DFT results

Compound  Symmetry  Case  Method  Energy of formation [eV/atom]
RbPtTl  P63/mmc  no spin  DFT (r2SCAN)  -0.1
Ca<sub>2</sub>(CN<sub>2</sub>)F<sub>2</sub>  #10  -  hybrid DFT (HSE06)  -2.2
Cs<sub>2</sub>LuCuBr<sub>6</sub>  #225  -  DFT (r2SCAN)  -1.7
TiOI  Pmmn  -  rev-vdW-DF2  -2.0
LuSCl  #59  -  r2SCAN+rVV10  -2.5
Y2TcH6  Fm-3m  -  DFT (r2SCAN)  -0.6
MnRuP  #189  -  DFT (PBE)  -0.5
AgCu2VTe4  P-42m  -  r2SCAN+rVV10  -0.2
ordered Ba<sub>0.5</sub>Ca<sub>0.5</sub>Cl<sub>4</sub>  #10  -  r2SCAN+rVV10  -1.8
Sc2NS  P63/mmc  -  r2SCAN+rVV10  -2.2
Si2B3O4N3  P1  no spin  DFT (r2SCAN)  -2.2
Zr2SiSb3  P-4m2  -  DFT (PBE)  -0.6
CsAuBr3  Pm-3m  -  r2SCAN+rVV10  -1.0
CaMn2As2  P-3m1  -  r2SCAN+rVV10  -0.9
SrLa<sub>2</sub>Cd<sub>2</sub>H<sub>2</sub>  #139  -  DFT (LDA)  -0.5
TaPdAu  #62  -  DFT (r2SCAN)  -0.3
BaSrMg2S4  Cm  -  DFT (r2SCAN)  -2.0
CaMgAl<sub>4</sub>  #216  -  DFT (r2SCAN)  -0.2
BaSrNH  #160  -  r2SCAN+rVV10  -0.7
NaAsS<sub>2</sub>  #14  -  r2SCAN+rVV10  -0.7
Mg<sub>2</sub>Pd  #189  -  DFT (r2SCAN)  -0.5
La<sub>4</sub>Si<sub>3</sub>  #139  -  DFT (r2SCAN)  -0.5
HfRhGe  #189  -  DFT (r2SCAN)  -0.9
ScInOBr<sub>2</sub>  #63  -  r2SCAN+rVV10  -2.0
NaLi<sub>2</sub>CoF<sub>6</sub>  #1  -  r2SCAN+U  -2.7
Nb<sub>3</sub>SbS<sub>6</sub>  #189  -  DFT (r2SCAN)  -1.0
ScMgAuZn  #216  -  DFT (r2SCAN)  -0.6
Na<sub>2</sub>PdS<sub>2</sub>  #36  -  r2SCAN+rVV10  -1.0
BaNiP  #194  -  r2SCAN+rVV10  -0.9
BaNb2WSe6  P-6  -  DFT (r2SCAN)  -1.2
CaSn2(BO3)2  P-3  -  DFT (r2SCAN)  -2.4
Nb2CS  R3m  -  DFT (r2SCAN)  -0.9